Simulation summary

D019 YAl3 | RPBE (remark: not checked against measurements) | ballistic-limit conductance per cross-sectional area, current crossing the (0001) plane 0.557 ×10¹⁵ S/m² | ballistic-limit conductance per cross-sectional area, current crossing the (10-10) plane 0.312 ×10¹⁵ S/m² | ballistic-limit conductance per cross-sectional area, current crossing the (11-20) plane 0.320 ×10¹⁵ S/m² | ballistic-limit conductance per cross-sectional area, current crossing the (10-11) plane 0.480 ×10¹⁵ S/m² | average Sharvin conductance per unit area over all plane orientations 0.415 ×10¹⁵ S/m²
C15 CaPt2 (Fd-3m), r2SCAN structure | HSE | ballistic-limit conductance per cross-sectional area, current crossing the (001) plane 0.668 ×10¹⁵ S/m² | ballistic-limit conductance per cross-sectional area, current crossing the (110) plane 0.685 ×10¹⁵ S/m² | ballistic-limit conductance per cross-sectional area, current crossing the (111) plane 0.644 ×10¹⁵ S/m²
AlPdY (Pnma), geometry optimized at the r²SCAN level, axis convention b < a < c | LAK | ballistic-limit conductance per cross-sectional area, current crossing the (001) plane 0.298 ×10¹⁵ S/m² | ballistic-limit conductance per cross-sectional area, current crossing the (100) plane 0.365 ×10¹⁵ S/m² | ballistic-limit conductance per cross-sectional area, current crossing the (010) plane 0.399 ×10¹⁵ S/m² | ballistic-limit conductance per cross-sectional area, current crossing the (110) plane 0.411 ×10¹⁵ S/m² | ballistic-limit conductance per cross-sectional area, current crossing the (101) plane 0.364 ×10¹⁵ S/m² | ballistic-limit conductance per cross-sectional area, current crossing the (011) plane 0.392 ×10¹⁵ S/m²
BaAl2Si2 (Pnma), r2SCAN structure, axes b < a < c | LAK (remark: its Fermi surface is small, so slight doping could change this greatly) | ballistic-limit conductance per cross-sectional area, current crossing the (001) plane 0.0104 ×10¹⁵ S/m² | ballistic-limit conductance per cross-sectional area, current crossing the (100) plane 0.0162 ×10¹⁵ S/m² | ballistic-limit conductance per cross-sectional area, current crossing the (010) plane 0.0262 ×10¹⁵ S/m² | ballistic-limit conductance per cross-sectional area, current crossing the (110) plane 0.0251 ×10¹⁵ S/m² | ballistic-limit conductance per cross-sectional area, current crossing the (101) plane 0.0144 ×10¹⁵ S/m² | ballistic-limit conductance per cross-sectional area, current crossing the (011) plane 0.0248 ×10¹⁵ S/m²
CuTiGe (Pnma), geometry optimized at the r²SCAN level, axis convention b < a < c | r²SCAN + SOC | ballistic-limit conductance per cross-sectional area, current crossing the (001) plane 0.321 ×10¹⁵ S/m² | ballistic-limit conductance per cross-sectional area, current crossing the (100) plane 0.472 ×10¹⁵ S/m² | ballistic-limit conductance per cross-sectional area, current crossing the (010) plane 0.332 ×10¹⁵ S/m² | ballistic-limit conductance per cross-sectional area, current crossing the (110) plane 0.366 ×10¹⁵ S/m² | ballistic-limit conductance per cross-sectional area, current crossing the (101) plane 0.438 ×10¹⁵ S/m² | ballistic-limit conductance per cross-sectional area, current crossing the (011) plane 0.331 ×10¹⁵ S/m²
KNb4O5F (P4/mmm), r2SCAN structure | GGA-PBEsol | ballistic-limit conductance per cross-sectional area, current crossing the (001) plane 0.0957 ×10¹⁵ S/m² | ballistic-limit conductance per cross-sectional area, current crossing the (100) plane 0.306 ×10¹⁵ S/m² | ballistic-limit conductance per cross-sectional area, current crossing the (110) plane 0.275 ×10¹⁵ S/m² | ballistic-limit conductance per cross-sectional area, current crossing the (101) plane 0.276 ×10¹⁵ S/m² | ballistic-limit conductance per cross-sectional area, current crossing the (111) plane 0.266 ×10¹⁵ S/m²
TiGeSb (P4/nmm), r2SCAN structure | LAK | ballistic-limit conductance per cross-sectional area, current crossing the (001) plane 0.252 ×10¹⁵ S/m² | ballistic-limit conductance per cross-sectional area, current crossing the (100) plane 0.561 ×10¹⁵ S/m² | ballistic-limit conductance per cross-sectional area, current crossing the (110) plane 0.483 ×10¹⁵ S/m² | ballistic-limit conductance per cross-sectional area, current crossing the (101) plane 0.517 ×10¹⁵ S/m² | ballistic-limit conductance per cross-sectional area, current crossing the (111) plane 0.473 ×10¹⁵ S/m²
Ni2HfSi2 (I4/mmm) | r²SCAN + SOC (remark: not checked against measurements) | ballistic-limit conductance per cross-sectional area, current crossing the (001) plane 0.902 ×10¹⁵ S/m² | ballistic-limit conductance per cross-sectional area, current crossing the (100) plane 0.690 ×10¹⁵ S/m² | ballistic-limit conductance per cross-sectional area, current crossing the (110) plane 0.660 ×10¹⁵ S/m² | ballistic-limit conductance per cross-sectional area, current crossing the (101) plane 0.736 ×10¹⁵ S/m² | ballistic-limit conductance per cross-sectional area, current crossing the (111) plane 0.671 ×10¹⁵ S/m² | average Sharvin conductance per unit area over all plane orientations 0.765 ×10¹⁵ S/m²
ZrSb2 (Pnnm), r2SCAN-optimized geometry with lattice parameters c < a < b | GGA-PBEsol | ballistic-limit conductance per cross-sectional area, current crossing the (111) plane 0.0983 ×10¹⁵ S/m²
TiZrAs (I4/mmm), crystal structure from r2SCAN | r²SCAN + SOC | ballistic-limit conductance per cross-sectional area, current crossing the (001) plane 0.189 ×10¹⁵ S/m² | ballistic-limit conductance per cross-sectional area, current crossing the (100) plane 0.529 ×10¹⁵ S/m² | ballistic-limit conductance per cross-sectional area, current crossing the (110) plane 0.470 ×10¹⁵ S/m² | ballistic-limit conductance per cross-sectional area, current crossing the (101) plane 0.516 ×10¹⁵ S/m² | ballistic-limit conductance per cross-sectional area, current crossing the (111) plane 0.466 ×10¹⁵ S/m²
Ga (Cmcm), structure optimized with r2SCAN, axes chosen so that b > c > a | r²SCAN (remark: the lattice has imaginary phonons at 295 K in one or more functionals) | ballistic-limit conductance per cross-sectional area, current crossing the (001) plane 1.22 ×10¹⁵ S/m² | ballistic-limit conductance per cross-sectional area, current crossing the (100) plane 0.899 ×10¹⁵ S/m² | ballistic-limit conductance per cross-sectional area, current crossing the (010) plane 0.974 ×10¹⁵ S/m² | ballistic-limit conductance per cross-sectional area, current crossing the (110) plane 0.916 ×10¹⁵ S/m² | ballistic-limit conductance per cross-sectional area, current crossing the (101) plane 1.09 ×10¹⁵ S/m² | ballistic-limit conductance per cross-sectional area, current crossing the (011) plane 1.16 ×10¹⁵ S/m²
Sn2Ir (Fm-3m), crystal structure from r2SCAN | HSE | ballistic-limit conductance per cross-sectional area, current crossing the (001) plane 0.613 ×10¹⁵ S/m² | ballistic-limit conductance per cross-sectional area, current crossing the (110) plane 0.603 ×10¹⁵ S/m² | ballistic-limit conductance per cross-sectional area, current crossing the (111) plane 0.630 ×10¹⁵ S/m²
orthorhombic NiMo2B2, r2SCAN-relaxed structure, a < b < c | r²SCAN | ballistic-limit conductance per cross-sectional area, current crossing the (001) plane 0.434 ×10¹⁵ S/m² | ballistic-limit conductance per cross-sectional area, current crossing the (100) plane 0.422 ×10¹⁵ S/m² | ballistic-limit conductance per cross-sectional area, current crossing the (010) plane 0.456 ×10¹⁵ S/m² | ballistic-limit conductance per cross-sectional area, current crossing the (110) plane 0.448 ×10¹⁵ S/m² | ballistic-limit conductance per cross-sectional area, current crossing the (101) plane 0.419 ×10¹⁵ S/m² | ballistic-limit conductance per cross-sectional area, current crossing the (011) plane 0.455 ×10¹⁵ S/m²
η2-AlCu | GGA-PBEsol (remark: not checked against measurements) | ballistic-limit conductance per cross-sectional area, current crossing the (111) plane 0.642 ×10¹⁵ S/m² | average Sharvin conductance per unit area over all plane orientations 0.623 ×10¹⁵ S/m²
Sn3Zr5Si (P6_3/mcm), crystal structure from r2SCAN | GGA-PBEsol | ballistic-limit conductance per cross-sectional area, current crossing the (0001) plane 0.437 ×10¹⁵ S/m² | ballistic-limit conductance per cross-sectional area, current crossing the (10-10) plane 0.229 ×10¹⁵ S/m² | ballistic-limit conductance per cross-sectional area, current crossing the (11-20) plane 0.235 ×10¹⁵ S/m² | ballistic-limit conductance per cross-sectional area, current crossing the (10-11) plane 0.387 ×10¹⁵ S/m²
Ti2TlC (P63/mmc), r2SCAN structure | r²SCAN + SOC | ballistic-limit conductance per cross-sectional area, current crossing the (0001) plane 0.147 ×10¹⁵ S/m² | ballistic-limit conductance per cross-sectional area, current crossing the (10-10) plane 0.438 ×10¹⁵ S/m² | ballistic-limit conductance per cross-sectional area, current crossing the (11-20) plane 0.420 ×10¹⁵ S/m² | ballistic-limit conductance per cross-sectional area, current crossing the (10-11) plane 0.432 ×10¹⁵ S/m²
Ni2La2I (P-6m2), crystal structure from r2SCAN | LAK (remark: without dispersion, so weakly bound layers or chains may lie too far apart) | ballistic-limit conductance per cross-sectional area, current crossing the (0001) plane 0.159 ×10¹⁵ S/m² | ballistic-limit conductance per cross-sectional area, current crossing the (10-10) plane 0.396 ×10¹⁵ S/m² | ballistic-limit conductance per cross-sectional area, current crossing the (11-20) plane 0.388 ×10¹⁵ S/m² | ballistic-limit conductance per cross-sectional area, current crossing the (10-11) plane 0.381 ×10¹⁵ S/m²
RuScP (P-62m), crystal structure from r2SCAN | HSE | ballistic-limit conductance per cross-sectional area, current crossing the (0001) plane 0.768 ×10¹⁵ S/m² | ballistic-limit conductance per cross-sectional area, current crossing the (10-10) plane 0.112 ×10¹⁵ S/m² | ballistic-limit conductance per cross-sectional area, current crossing the (11-20) plane 0.111 ×10¹⁵ S/m² | ballistic-limit conductance per cross-sectional area, current crossing the (10-11) plane 0.650 ×10¹⁵ S/m²
Au5Sr (P6/mmm), crystal structure from r2SCAN | LAK | ballistic-limit conductance per cross-sectional area, current crossing the (0001) plane 0.738 ×10¹⁵ S/m² | ballistic-limit conductance per cross-sectional area, current crossing the (10-10) plane 0.491 ×10¹⁵ S/m² | ballistic-limit conductance per cross-sectional area, current crossing the (11-20) plane 0.508 ×10¹⁵ S/m² | ballistic-limit conductance per cross-sectional area, current crossing the (10-11) plane 0.679 ×10¹⁵ S/m²
D022 VAl3, TiAl3 prototype, Pearson symbol tI8 | LAK (remark: not checked against measurements) | ballistic-limit conductance per cross-sectional area, current crossing the (001) plane 0.0977 ×10¹⁵ S/m² | ballistic-limit conductance per cross-sectional area, current crossing the (100) plane 0.0683 ×10¹⁵ S/m² | ballistic-limit conductance per cross-sectional area, current crossing the (110) plane 0.0648 ×10¹⁵ S/m² | ballistic-limit conductance per cross-sectional area, current crossing the (101) plane 0.0761 ×10¹⁵ S/m² | ballistic-limit conductance per cross-sectional area, current crossing the (111) plane 0.0706 ×10¹⁵ S/m² | average Sharvin conductance per unit area over all plane orientations 0.0797 ×10¹⁵ S/m²
Al2Ga2Ca (I4/mmm), crystal structure from r2SCAN | r²SCAN | ballistic-limit conductance per cross-sectional area, current crossing the (001) plane 0.289 ×10¹⁵ S/m² | ballistic-limit conductance per cross-sectional area, current crossing the (100) plane 0.457 ×10¹⁵ S/m² | ballistic-limit conductance per cross-sectional area, current crossing the (110) plane 0.462 ×10¹⁵ S/m² | ballistic-limit conductance per cross-sectional area, current crossing the (101) plane 0.434 ×10¹⁵ S/m² | ballistic-limit conductance per cross-sectional area, current crossing the (111) plane 0.453 ×10¹⁵ S/m²
HfRhSi (Pnma), r2SCAN structure, axes b < a < c | HSE | ballistic-limit conductance per cross-sectional area, current crossing the (001) plane 0.460 ×10¹⁵ S/m² | ballistic-limit conductance per cross-sectional area, current crossing the (100) plane 0.387 ×10¹⁵ S/m² | ballistic-limit conductance per cross-sectional area, current crossing the (010) plane 0.457 ×10¹⁵ S/m² | ballistic-limit conductance per cross-sectional area, current crossing the (110) plane 0.437 ×10¹⁵ S/m² | ballistic-limit conductance per cross-sectional area, current crossing the (101) plane 0.441 ×10¹⁵ S/m² | ballistic-limit conductance per cross-sectional area, current crossing the (011) plane 0.474 ×10¹⁵ S/m²
IrLaSi (P2_13), crystal structure from r2SCAN | r²SCAN + SOC | ballistic-limit conductance per cross-sectional area, current crossing the (001) plane 0.186 ×10¹⁵ S/m² | ballistic-limit conductance per cross-sectional area, current crossing the (110) plane 0.203 ×10¹⁵ S/m² | ballistic-limit conductance per cross-sectional area, current crossing the (111) plane 0.213 ×10¹⁵ S/m²
PtNbSi (Pnma), geometry optimized at the r²SCAN level, axis convention b < a < c | GGA-PBEsol | ballistic-limit conductance per cross-sectional area, current crossing the (111) plane 0.382 ×10¹⁵ S/m²